Simulation summary

When a sheet of TaMoReSe6 (Cm) (3 layers) is calculated with optB88-vdW (remark: doubtful), the conduction band minimum below the vacuum level is 4.4 eV.